- scandium aluminum nitride ScAl₂N₃ (space group Immm, #71): PBEsol calculated minimum direct energy gap 2.170 eV
- GeBiTe₃ (space group R-3, #148), +4.5% uniaxial strain along [1-100]: r²SCAN+D3(BJ) (remark: without LO-TO splitting) highest optical phonon frequency at Γ 289 cm⁻¹